Computed values

DFT-PBEsol gives La2AgSi3 in No. 187 a density of states within about 0.4 eV of the Fermi level of 0.575 states/eV per atom.

DFT-r2SCAN gives a C_N center in Zr3TiN in No. 166 (sublattice concentration 1/7) a density of states within about 0.4 eV of the Fermi level of 0.911 states/eV per atom.

optB86b-vdW predicts that Zr substituting for Ca in CaAg2 in Imma (1 in 8) has a density of states within about 0.4 eV of the Fermi level of 0.541 states/eV per atom.

vdW-DF2 predicts that ZrCoZn in No. 11 has a density of states within about 0.4 eV of the Fermi level of 0.645 states/eV per atom.